Calculated properties

formula, case, functional, remark, result
adsorbed SiH2Br2 on the Si termination of C49-TiSi2(021) (indexed with a < c < b), -, r2SCAN+rVV10//rev-vdW-DF2, "the same calculation in rev-vdW-DF2 missed its lab check; some starts fell apart, so it may be short-lived", "adsorption energy (negative if bound) -0.38 eV; formation energy (against HBr(g), SiH4(g) and H2(g)) -1.98 eV"
gas-phase reaction InHF2 → InF2 + H, -, ωB97M(2)//PBE0-D3(BJ), not checked against measurements, bond dissociation enthalpy at 298 K 287.6 kJ/mol
otherwise H-covered Si(110), "band of the antisymmetric deformation of SiH3 bonded to Si (2 modes per cell) at the reacting site after the step SiH3Cl(g) → SiH3* + Cl* (at two bonded surface atoms (bare Si and bare Si)), 1.3 nm² cell", r2SCAN+rVV10, "not checked against measurements; this method's intensities are noisy on Si and Ge, and weak ones by twofold or more; the product may have lower forms", "infrared intensity (per cell, field normal to the surface) 2.1 km/mol"
gaseous TaCl3(NMe2), name: trichloro(dimethylamido)tantalum, ωB97X-D3(BJ), -, zero-point energy 2.341 eV
amorphous In-Ga-Zn-O (In:Ga:Zn = 1:3:2), "O atom (neighbours Ga at 1.87 Å (which has 4 O), Ga at 1.88 Å (4 O), Ga at 2.04 Å (5 O)), pristine structure from quench run 2", r2SCAN ΔSCF, not checked against measurements; a learned potential made the glass, core-level O 1s binding-energy shift (relative to its element's mean in the defect-free film) 0.56 eV
a free-standing (100) film of 6 cation layers cut from polar orthorhombic (Pca21) HfO2, "polar axis c, with 1 × (O replaced by 2 Cl) on each face per 25 Å² cell", one-shot HSE06 on r2SCAN+rVV10 orbitals and geometries, not checked against measurements; the k-mesh can miss a band edge, ionisation energy (mean of both faces) 8.94 eV; electron affinity (mean of both faces) 3.60 eV; calculated band gap (counting any surface states) 5.34 eV
interstitial O2 molecule in a-InGaZnO of composition In:Ga:Zn = 4:1:1, "next to a void, where at charge 0 it settles as triplet-state O2, both O atoms lacking metal bonds, Fermi level at the bottom of the conduction band, O2 gas as the reference state", HSE06 (relaxed in HSE06), "a learned potential made the glass; not checked against measurements, and a related check on crystals missed; without dispersion; one site in one model", formation energy (charge 0) 1.17 eV; formation energy (charge -1) 0.73 eV; formation energy (charge -2) 0.04 eV
cyclo[C(C(CH)(CH2))CCHC(CH3)CHCH](ads) + O(ads) → cyclo[C(C(CH)(CH2))CCHC(CH2)CHCH](ads) + OH(ads) on Ru(10-15), -, r2SCAN+rVV10//rev-vdW-DF2, the same calculation in rev-vdW-DF2 missed its lab check, activation barrier from the separately adsorbed reactants 1.74 eV
H interstitial in amorphous In-Ga-Zn-O (In:Ga:Zn = 1:1:2), mean for 8 sites with 1 indium and 2 zinc next to the hydroxyl oxygen, HSE06, a learned potential made the glass; not checked against measurements, "lowest single-hop barrier (charge +1, the proton moves to another O) 0.79 eV"
gas-phase dissociative ionization e⁻ + MoO(acac) → MoO + acac⁺ (rearranged) + 2 e⁻, acac: acetylacetonato, B2GP-PLYP-D3(BJ)//ωB97X-D3(BJ), not checked against measurements; a ground state's spin is unsure, thermochemical threshold energy at 0 K 13.66 eV
Cu(110)/w-AlN(0001)/Cu(110) capacitor in short circuit, "8-cation-plane slab, fcc Cu epitaxially strained to the slab, atomically abrupt contacts, no domain walls", LDA on r2SCAN+rVV10 geometries, not checked against measurements, out-of-plane electric field in the film (negative if it opposes the polarization) -6.5 MV/cm
the gas-phase dissociative ionization e⁻ + WCl5(OEt) → WCl5 + OEt⁺ (rearranged) + 2 e⁻, -, ωB97M-V//ωB97X-D3(BJ), not checked against measurements, thermochemical threshold energy at 0 K 8.87 eV